Calculated properties

- Ag₅In₃ in P3̄m1, No. 164, (112̄0) surface, film thickness 6.2 Å: DFT (PBE) γ_surf 0.5 J m-2
- InAlSb₂ in Cm, No. 8, (010) surface, film thickness 5.7 Å: PET-OMat-S (machine-learned potential) γ_surf 0.1 J m-2
- Hg₅SSe₂Te₂ in R3m, No. 160, (112̄0) surface, film thickness 6.6 Å: DFT (PBE) (remark: doubtful: it includes the strain energy of another functional's geometry) γ_surf 0.1 J m-2
- Cu₃Sn in P6₃/mmc, No. 194, (0001) surface, film thickness 4.3 Å: DFT (LDA) (remark: doubtful: it includes the strain energy of another functional's geometry) γ_surf 1.3 J m-2